First-principles data

Compound & System & Theory & Remark & Result \\
\hline
one N atom replacing one O atom in amorphous In-Ga-Zn oxide (In:Ga:Zn atomic ratio 2:3:1) & at an O site originally bonded to Ga at 1.86 Å, In at 2.05 Å, Ga at 2.23 Å, Fermi level at the conduction band minimum, against ½N2 and ½O2 & HISS & a learned potential made the glass; not checked against measurements, and a related check on crystals missed; one site in one model; may include the glass's own relaxation & defect formation energy, q = +1 5.70 eV; defect formation energy, q = -1 3.18 eV \\
Cl on O's site in amorphous In-Zn oxide (In:Zn = 1:5) & at an O site originally bonded to Zn at 1.96 Å, Zn at 1.98 Å, Zn at 2.00 Å, In at 2.23 Å, Fermi level at the conduction band minimum, against ½Cl2 and ½O2 & HISS & a learned potential made the glass; not checked against measurements; one site in one model; includes a lasting rearrangement of the glass & defect formation energy, q = -1 4.54 eV \\
Ni(cyclo[CCHCHCHCH])(CH2CHCH2) adsorbed on Al/Ni-terminated NiAl(110) & - & optB88-vdW//rev-vdW-DF2 & the same calculation in rev-vdW-DF2 missed its lab check & formation energy (reference species: Ni(s), CH$_{4}$(g), H$_{2}$(g)) 8.71 eV \\
SiF$_{2}$I adsorbed on the Si-terminated C54 TiSi$_{2}$(111) surface & - & rev-vdW-DF2 & this method missed its lab check & energy of formation from HF(g), SiH$_{4}$(g), HI(g) and H$_{2}$(g) -4.00 eV \\
interstitial O atom in the vicinity of the a-Al$_{2}$O$_{3}$/a-InGaZnO$_{4}$ interface & 2.3 Å into the amorphous Al2O3 from interface 1, bonded to 1 Al + 1 In + 1 O at charge +1, bonded to 2 Al + 1 In at charge -2, Fermi level at the VBM of amorphous InGaZnO4, against O2 molecules & HSE06 & one site in one model; includes a wider rearrangement of the stack; not converged with the cell's size; not checked against measurements & formation energy (q = 0) 1.04 eV; formation energy (q = -2) 4.20 eV \\
one N atom replacing one O atom in amorphous In-Ga-Zn oxide (In:Ga:Zn atomic ratio 3:2:1) & at an O site originally bonded to In at 2.08 Å, In at 2.13 Å, In at 2.27 Å, Fermi level at the conduction band minimum, against ½N2 and ½O2 & DD-PBE0 & a learned potential made the glass; not checked against measurements, and a related check on crystals missed; a single hole may be bound too weakly; one site in one model & defect formation energy, q = 0 4.58 eV \\
SiH3SiH2 adsorbed on Si-terminated IrSi(011) (axes b < a < c) & - & RPBE//rev-vdW-DF2 & the same calculation in rev-vdW-DF2 missed its lab check; an adsorbate has partly split & ΔE$_{f}$ [SiH$_{4}$(g)/H$_{2}$(g) reference] -1.16 eV \\
Mo(PF) on the (110) surface of molybdenum & - & r2SCAN+rVV10//rev-vdW-DF2 & the same calculation in rev-vdW-DF2 missed its lab check; some starts fell apart, so it may be short-lived & formation energy (reference phases: Mo(s), HF(g), PH$_{3}$(g), H$_{2}$(g)) -1.66 eV \\
SiHCl on Si/Ti-terminated Ti$_{5}$Si$_{3}$(0001) & - & RPBE//rev-vdW-DF2 & the same calculation in rev-vdW-DF2 missed its lab check; the program warned about an electronic state & formation energy relative to SiH$_{4}$(g), HCl(g) and H$_{2}$(g) -1.80 eV \\
Ru(cyclo[C(C(CH3)2)CHCHC(CH3)CHCH]) adsorbed on Ru(10-11) & - & r2SCAN+rVV10//rev-vdW-DF2 & the same calculation in rev-vdW-DF2 missed its lab check & formation energy (reference species: Ru(s), CH$_{4}$(g), H$_{2}$(g)) 7.50 eV \\
interstitial F in amorphous In-Ga-Zn oxide (In:Ga:Zn = 5:1:6) & at a site where it rests at charge -1 as a fluoride ion, with F bonded to Ga at 1.89 Å, Zn at 2.04 Å, In at 2.51 Å, Fermi level at the conduction band minimum, against ½F2 & HISS & a learned potential made the glass; not checked against measurements; one site in one model & defect formation energy, q = -1 -2.84 eV \\
Si2 adsorbed on Rh(111) & - & r2SCAN+rVV10//rev-vdW-DF2 & the same calculation in rev-vdW-DF2 missed its lab check; an adsorbate's atoms are at most weakly bonded to each other; some starts fell apart, so it may be short-lived; the slab's lower magnetic state isn't used & ΔE$_{f}$ [SiH$_{4}$(g)/H$_{2}$(g) reference] -2.96 eV \\
P2 on Si-terminated RhSi(011) in the MnP structure, indexed with b < a < c & - & r2SCAN+rVV10//rev-vdW-DF2 & the same calculation in rev-vdW-DF2 missed its lab check & ΔE$_{f}$ [PH$_{3}$(g)/H$_{2}$(g) reference] -1.56 eV \\
N on O's site in amorphous InGaZnO4 & at an O site originally bonded to Ga at 1.89 Å, Zn at 2.02 Å, In at 2.18 Å, Fermi level at the conduction band minimum, against ½N2 and ½O2 & HISS & a learned potential made the glass; not checked against measurements, and a related check on crystals missed; a single hole may be bound too weakly; one site in one model & defect formation energy, q = 0 4.53 eV \\
SiH$_{2}$SiH$_{2}$ adsorbed on Ni-terminated δ-Ni$_{2}$Si(100) (axes b < a < c) & - & RPBE//rev-vdW-DF2 & the same calculation in rev-vdW-DF2 missed its lab check & ΔE$_{f}$ [SiH$_{4}$(g)/H$_{2}$(g) reference] -1.68 eV \\
interstitial O in amorphous In-Ga-Zn oxide (In:Ga:Zn = 1:1:4) & at a site where it rests at charge 0 as a peroxide ion, with O bonded to Zn at 1.94 Å, Zn at 1.94 Å, In at 2.54 Å, and O bonded to In at 2.12 Å, Zn at 2.21 Å, Fermi level at the conduction band minimum, against ½O2 & HSE06 & a learned potential made the glass; not checked against measurements, and a related check on crystals missed; one site in one model & defect formation energy, q = 0 0.84 eV; defect formation energy, q = -2 -1.12 eV \\
SiHBr on Si-terminated tetragonal MoSi$_{2}$(112) & - & r2SCAN+rVV10//rev-vdW-DF2 & the same calculation in rev-vdW-DF2 missed its lab check & formation energy relative to SiH$_{4}$(g), HBr(g) and H$_{2}$(g) -1.63 eV \\
interstitial F in amorphous In-Zn-O with an In/Zn atomic ratio of 1/2 & at a site where it rests at charge -1 as a fluoride ion, with F bonded to Zn at 2.03 Å, In at 2.33 Å, In at 2.36 Å, Fermi level at the conduction band minimum, against ½F2 & DD-PBE0 & a learned potential made the glass; not checked against measurements; one site in one model & defect formation energy, q = -1 -3.12 eV \\
cyclo[CCHCHCHCH] adsorbed on Ni/Si-terminated NiSi(111) precovered with 13.0 Si per nm² & 1.16 nm² cell & rev-vdW-DF2 & this method missed its lab check on clean surfaces & ΔE$_{f}$ [CH$_{4}$(g)/H$_{2}$(g) reference] 5.52 eV; adsorption energy penalty vs. the clean surface (positive = weaker binding) 0.28 eV \\
SiHCl on Co/Si-terminated CoSi$_{2}$(110) & - & optB88-vdW//rev-vdW-DF2 & the same calculation in rev-vdW-DF2 missed its lab check & formation energy relative to SiH$_{4}$(g), HCl(g) and H$_{2}$(g) -1.51 eV \\
V_O defect in the interface region of a-HfO$_{2}$ on a-InGa$_{3}$Zn$_{2}$O$_{8}$ & 1.7 Å into the amorphous InGa3Zn2O8 from interface 2, at a site bonded to 2 Ga + 1 In + 1 Zn, Fermi level at the VBM of amorphous InGa3Zn2O8, against O2 molecules & r2SCAN & one site in one model; a nearby site is lower; a lower state of another sort isn't counted; not converged with the cell's size; a lower structure may be missing; not checked against measurements & formation energy (q = +2) -0.05 eV \\
Mo(N(CH3)2) adsorbed on Si-terminated Mo5Si3(110) & - & rev-vdW-DF2 & this method missed its lab check & formation energy (reference phases: Mo(s), CH$_{4}$(g), NH$_{3}$(g), H$_{2}$(g)) 1.81 eV \\
one F atom replacing one O atom in amorphous In-Ga oxide (In:Ga atomic ratio 3:1) & at an O site originally bonded to Ga at 1.93 Å, In at 2.14 Å, In at 2.16 Å, In at 2.27 Å, Fermi level at the conduction band minimum, against ½F2 and ½O2 & HISS & a learned potential made the glass; not checked against measurements; one site in one model & defect formation energy, q = +1 -0.51 eV; defect formation energy, q = -1 1.23 eV \\
Ti(cyclo[CCHCHCHCH])(CH3)2Cp adsorbed on Al-terminated Al3Ti(110) & - & RPBE//rev-vdW-DF2 & the same calculation in rev-vdW-DF2 missed its lab check & formation energy (reference species: Ti(s), CH$_{4}$(g), H$_{2}$(g)) 14.07 eV \\